Simulation summary

RbGaSi2O6 (space group C2221) was studied in r2SCAN meta-GGA, where its E_hull (compound itself excluded from the hull) equals 15 meV per atom.
Within r²SCAN+rVV10, KLuZnTe3 (space group Cmcm) is found to have a density of 5.81 g/cc and a cohesive energy (E_coh) of 3.67 eV atom⁻¹.